Calculated properties

Calculations on Co1 Mn2 Sn1 (#216) (biaxial ε∥ = +2%, (111) plane) with r2SCAN meta-GGA (remark: without LO-TO splitting) yield a top zone-centre optical mode of 249 cm-1.
With DFT (PBEsol), we obtain for Hg1 Se1 Te2 Zn2 (#44) (-0.5% [010] uniaxial strain) (remark: without LO-TO splitting) a top zone-centre optical mode of 194 cm-1.
With EAM (force field), we obtain for Au2 Co2 Mo1 (#164) (remark: without LO-TO splitting) a top zone-centre optical mode of 244 cm-1.
Calculations on ordered In0.5Ga0.5As0.75Sb0.25 (#156) (-0.8% [1-100] uniaxial strain) with PET-OMAD-S (machine-learned potential) (remark: without LO-TO splitting) yield a top zone-centre optical mode of 241 cm-1.
Calculations on Ba1 In1 Pt1 Sn2 (#44) (biaxial ε∥ = +1.6%, (001) plane) with PET-OMAD-S (machine-learned potential) (remark: without LO-TO splitting) yield a top zone-centre optical mode of 171 cm-1.
Calculations on ordered Hf2In0.5Ga0.5 (#12) with r2SCAN meta-GGA (remark: without LO-TO splitting) yield a top zone-centre optical mode of 190 cm-1.
Calculations on NaScOsH6 (F-43m) with HSE06 hybrid DFT (remark: without LO-TO splitting) yield a top zone-centre optical mode of 2054 cm-1.
With DFT (PBEsol), we obtain for Cu3 Pt1 Rh2 (#38) (strained +4.5% in shear between [100] and [010]) (remark: without LO-TO splitting) a top zone-centre optical mode of 248 cm-1.